DFT results

Calculations on a TaWN₂(112̄0) slab [P3m1] (4.5 Å thin film) with PBEsol (remark: doubtful: it includes the strain energy of another functional's geometry) yield an E_surf of 1.64 J/m^2.

Calculations on YSc₂InN₄ [I4̄m2] with RPBE yield a hole conductivity effective mass (directional harmonic mean) of 0.344 m0.